First-principles data

compound  system  theory  remark  minimum eigenvalue of the total (electronic + ionic) dielectric tensor  principal static dielectric constant ε2 (ε1 ≤ ε2 ≤ ε3)  largest principal zero-frequency dielectric constant
8-formula-unit perovskite SrZrO3 cell containing 2 Y in place of Zr and 1 vacant O site  lowest arrangement found, stress-free, space group Pm, pseudocubic axes a ≤ b ≤ c, single domain at 0 K and fixed strain  GGA-PBEsol  the same calculation in r2SCAN+rVV10 missed its lab check; the cell is polar, so this may be a frozen ferroelectric's response  28.7  31.8  44.8